Computed values

| Compound | Space group | Case | Method | Result |
|---|---|---|---|---|
| (110)-oriented zinc-blende silicon carbide surface | - | d_slab = 4.6 Å, hydrogen termination | rSCAN | E_vac − E_VBM 5.50 eV |
| ordered Mg₀.₅Zn₀.₅Se | R3m, no. 160 | - | GGA-PBEsol | calculated band-gap energy 1.56 eV |